First-principles data

When ordered AlP₀.₂As₀.₈ (space group R3m, #160) is calculated with PET-MAD-S 1.6 (machine-learned potential), the volume per atom is 22.4 Å³/atom.

When a Ga_In center in Au2 In1 Lu1 (space group Fm-3m, #225) (substituted fraction x = 1/8) is calculated with PBE, the average DOS within approximately ±0.4 eV of the Fermi level is 0.371 states/eV per atom.